Calculated properties

Formula	Symmetry	System	Functional	Result
tetragonal YSc2ZrSb2	I4mm	(100) surface plane, slab thickness = 8.3 Å	HSE12s	density of states within about 0.2 eV of the Fermi level 0.797 states/eV per atom
rhombohedral Y2Pt6Si	R-3m	(0001) surface plane, slab thickness = 5.8 Å	PBEsol	work function 4.9 eV